Computed values

With HSE06, we obtain for monoclinic Gd(NO3)(OH)2 [P21, #4] a spin moment at the Gd site of 6.90 μ_B.